Computed values

monoclinic zirconium oxide in P2_1/c, Nb_Zr-F_i associate, charge -2, spin 1, about C1 symmetry, nucleus: Nb with 7 O at 2.07 to 2.35 Å, part of the defect and with the most spin / r²SCAN on HSE06 geometries (remark: not checked against measurements) / quadrupole coupling eQVzz/h of ⁹³Nb -57.9 MHz